crystal & case & functional & remark & result \\
\hline
F-decorated interface (3.5 F/nm²) between two L1_2-phase Al3Sc(111) crystals & from bottom to top, no twist between close-packed directions, aligned leads & r2SCAN + Landauer transport & this method missed its lab check on sharp joins of pure metals; an idealized interface & ASR (area-specific resistance) 1.90 fΩ m²; average probability of electron reflection 50.7 %; area-normalized Landauer conductance 0.2661 ×10¹⁵ S/m² \\
Ru(0001)/O/Ru(0001) sandwich (hcp Ru, 28.1 O atoms per nm²) & stacking from bottom to top, close-packed rows parallel & PBEsol + Landauer transport & the same calculation in r2SCAN missed its lab check on sharp joins of pure metals; an idealized interface; tunneling, so only an order of magnitude; a lower structure may exist & ASR (area-specific resistance) 223 fΩ m²; average probability of electron reflection 99.7 %; area-normalized Landauer conductance 0.004465 ×10¹⁵ S/m² \\
Σ33 (441)[1-10] symmetric tilt grain boundary in bcc W & - & LAK + Landauer transport & the same calculation in r2SCAN missed its lab check & ASR (area-specific resistance) 1.77 fΩ m²; average probability of electron reflection 55.6 %; area-normalized Landauer conductance 0.3146 ×10¹⁵ S/m² \\
metal-to-metal interface of bcc Mo(110) with an interfacial S dose of 12.5 × 10¹⁴ at/cm² & stacking from bottom to top, close-packed rows parallel & LAK + Landauer transport & the same calculation in r2SCAN missed its lab check on sharp joins of pure metals; an idealized interface & ASR (area-specific resistance) 2.41 fΩ m²; average probability of electron reflection 72.9 %; area-normalized Landauer conductance 0.3027 ×10¹⁵ S/m² \\
Σ19 (116)[1-10] symmetric tilt grain boundary in fcc Cu & - & LAK + Landauer transport & the same calculation in r2SCAN missed its lab check; may include another fault beside the boundary; a lower structure may exist; may depend on the cell's size & ASR (area-specific resistance) 0.138 fΩ m²; average probability of electron reflection 13.4 %; area-normalized Landauer conductance 0.9729 ×10¹⁵ S/m² \\
the Σ5 (740)/(810)[001] asymmetric tilt grain boundary in fcc Al & - & r2SCAN + Landauer transport & this method missed its lab check & ASR (area-specific resistance) 0.394 fΩ m²; average probability that an electron coming from the (740) grain is reflected 34.6 %; average probability that an electron coming from the (810) grain is reflected 37.4 %; area-normalized Landauer conductance 0.9139 ×10¹⁵ S/m² \\
substitutional Al on Ru sites at the Σ27 (1 -4 1)/(-11 -4 5) asymmetric grain boundary (35.4°) of CsCl-type RuAl & minimum-energy configuration among those tested, 3.53 antisite atoms/nm² & LAK + Landauer transport & the same calculation in r2SCAN missed its lab check on pure metals' clean boundaries & ASR (area-specific resistance) 1.90 fΩ m²; average probability that an electron coming from the (1 -4 1) grain is reflected 71.1 %; average probability that an electron coming from the (-11 -4 5) grain is reflected 72.1 %; area-normalized Landauer conductance 0.3764 ×10¹⁵ S/m² \\
C11b MoSi2(110)/H/C11b MoSi2(110) junction with 7.1 H atoms/nm² & stacking from bottom to top, close-packed rows parallel & PBEsol + Landauer transport & the same calculation in r2SCAN missed its lab check on sharp joins of pure metals; an idealized interface; sensitive to the cell, as the crystal has few channels; a lower structure may exist & ASR (area-specific resistance) 12.9 fΩ m²; average probability of electron reflection 61.1 %; area-normalized Landauer conductance 0.04717 ×10¹⁵ S/m² \\
fcc Cu(111) / bcc W(110) junction & bottom-to-top order, 9:7 surface-cell match, maximum strain 1.3%, 7° twist between close-packed rows of successive crystals & PBEsol + Landauer transport & the same calculation in r2SCAN missed its lab check; an idealized interface & ASR (area-specific resistance) 2.52 fΩ m²; mean electron reflection probability for incidence from the lower Cu 74.6 %; R̄ (incident from top W) 68.2 %; area-normalized Landauer conductance 0.2829 ×10¹⁵ S/m² \\
asymmetric 44.4° grain boundary (1 -11 5)/(-1 -1 1) (Σ21) in fcc Ir & - & LAK + Landauer transport & the same calculation in r2SCAN missed its lab check & ASR (area-specific resistance) 0.669 fΩ m²; average probability that an electron coming from the (1 -11 5) grain is reflected 58.2 %; average probability that an electron coming from the (-1 -1 1) grain is reflected 54.6 %; area-normalized Landauer conductance 0.8427 ×10¹⁵ S/m² \\
Σ7 (321)[-111] symmetric tilt grain boundary in fcc Rh & - & r2SCAN + Landauer transport & this method missed its lab check & ASR (area-specific resistance) 0.504 fΩ m²; average probability of electron reflection 53.8 %; area-normalized Landauer conductance 1.067 ×10¹⁵ S/m² \\
fcc Cu(111) / fcc Ir(111) interface & lowest in energy among 3 small supercells, in bottom-up order, commensurate at 13:12 surface cells, at most 1.7% strain, 16° relative rotation of close-packed rows, roughly 50% of atoms randomly interchanged between the two interfacial monolayers & LAK + Landauer transport & the same calculation in r2SCAN missed its lab check on sharp joins of pure metals; the mixing is imposed, and needn't be stable & ASR (area-specific resistance) 0.812 fΩ m²; mean electron reflection probability for incidence from the lower Cu 40.9 %; R̄ (incident from top Ir) 65.8 %; area-normalized Landauer conductance 0.6570 ×10¹⁵ S/m² \\
hcp Ru(0001) / C11b WSi2(110) junction & stacking listed from the bottom, 3:1 coincidence supercell, up to 2% strain, close-packed rows aligned & r2SCAN + Landauer transport & this method missed its lab check on sharp joins of pure metals; an idealized interface; sensitive to the cell, as the crystal has few channels & ASR (area-specific resistance) 13.3 fΩ m²; mean electron reflection probability for incidence from the lower Ru 96.7 %; average electron reflection probability on incidence from the upper WSi2 56.6 %; area-normalized Landauer conductance 0.05767 ×10¹⁵ S/m² \\
Σ59 (553)[1-10] symmetric tilt grain boundary in rock-salt ZrN & - & r2SCAN + Landauer transport & this method missed its lab check on pure metals' clean boundaries; may not be converged & ASR (area-specific resistance) 1.87 fΩ m²; average probability of electron reflection 68.4 %; area-normalized Landauer conductance 0.3662 ×10¹⁵ S/m² \\
Co-rich antiphase boundary on (1 1 1) with displacement vector 1/2[1 0 0] in fluorite CoSi2 & - & PBEsol + Landauer transport & the same calculation in r2SCAN missed its lab check on pure metals' clean boundaries & ASR (area-specific resistance) 1.45 fΩ m²; average probability of electron reflection 54.7 %; area-normalized Landauer conductance 0.3774 ×10¹⁵ S/m² \\
CsCl-structured NiAl(110) on both sides of 6.9 C atoms per square nanometre & stacking from bottom to top, close-packed rows parallel & r2SCAN + Landauer transport & this method missed its lab check on sharp joins of pure metals; an idealized interface; a lower structure may exist & ASR (area-specific resistance) 0.729 fΩ m²; average probability of electron reflection 42.8 %; area-normalized Landauer conductance 0.5872 ×10¹⁵ S/m² \\
Σ55 (9-52)[11-2] symmetric tilt grain boundary in bcc Ta & - & r2SCAN + Landauer transport & this method missed its lab check; may depend on the cell's size & ASR (area-specific resistance) 1.15 fΩ m²; average probability of electron reflection 66.6 %; area-normalized Landauer conductance 0.5783 ×10¹⁵ S/m² \\
Mo-terminated A15 Mo3Al(001) / 8.2 O atoms per nm² / AlMo2-terminated A15 Mo3Al(001) junction & stacking from bottom to top, close-packed rows parallel & r2SCAN + Landauer transport & this method missed its lab check on sharp joins of pure metals; an idealized interface; it has moments that may be an artifact; a lower structure may exist & ASR (area-specific resistance) 2.91 fΩ m²; average probability of electron reflection 62.1 %; area-normalized Landauer conductance 0.2137 ×10¹⁵ S/m² \\
Σ13 (320)[001] symmetric tilt grain boundary in CsCl-type RhAl & - & PBEsol + Landauer transport & the same calculation in r2SCAN missed its lab check on pure metals' clean boundaries & ASR (area-specific resistance) 3.82 fΩ m²; average probability of electron reflection 62.4 %; area-normalized Landauer conductance 0.1634 ×10¹⁵ S/m² \\
the MnP-type NiSi(010) / 3.5 F atoms per nm² / MnP-type NiSi(010) junction & listed from the bottom up, close-packed rows parallel & PBEsol + Landauer transport & the same calculation in r2SCAN missed its lab check on sharp joins of pure metals; an idealized interface & ASR (area-specific resistance) 1.48 fΩ m²; average probability of electron reflection 45.7 %; area-normalized Landauer conductance 0.3095 ×10¹⁵ S/m² \\
fcc Cu(111) / L10 TiAl(101) junction & bottom-to-top order, 18:7 surface-cell match, maximum strain 1%, 19° twist between close-packed rows of successive crystals & LDA + Landauer transport & the same calculation in r2SCAN missed its lab check on sharp joins of pure metals; an idealized interface; its magnetic state is unsure & ASR (area-specific resistance) 1.11 fΩ m²; mean electron reflection probability for incidence from the lower Cu 57.9 %; average electron reflection probability on incidence from the upper TiAl 46.2 %; area-normalized Landauer conductance 0.4696 ×10¹⁵ S/m² \\
FCC Cu (111) / C11b WSi2 (110) heterostructure & stacking listed from the bottom, 3:1 coincidence supercell, up to 1.9% strain, close-packed rows aligned & PBEsol + SOC + Landauer transport & the same calculation in r2SCAN missed its lab check on sharp joins of pure metals; an idealized interface; sensitive to the cell, as the crystal has few channels & ASR (area-specific resistance) 11.1 fΩ m²; mean electron reflection probability for incidence from the lower Cu 94.1 %; average electron reflection probability on incidence from the upper WSi2 52.2 %; area-normalized Landauer conductance 0.06612 ×10¹⁵ S/m² \\